Calculated properties

With HSE06 at r²SCAN's lattice, we obtain for the N_O–Sr_Hf center in monoclinic HfO2 (C1-symmetric defect at the 3-fold O site, q = +2) a smallest bond length r(N–O) at the defect centre (96-site cell, one-point Brillouin-zone sampling) of 1.325 Å.